a neutral Sc atom interacting with a neutral Sr atom in vacuum (lowest electronic state found, positive if the Sr end is positive) was studied in scalar-relativistic r²SCAN, where its dipole moment (2 Å apart) equals 1.72 D, its dipole moment (2.2 Å apart) equals 2.60 D, its dipole moment (2.4 Å apart) equals 2.80 D, its dipole moment (2.6 Å apart) equals 0.30 D, its dipole moment (2.8 Å apart) equals 0.70 D and its dipole moment (3 Å apart) equals 1.00 D. gaseous AsF5 (name: arsenic pentafluoride) was studied in ωB97M-V without VV10//ωB97X-D3(BJ), where its dipole moment equals 0.00 D.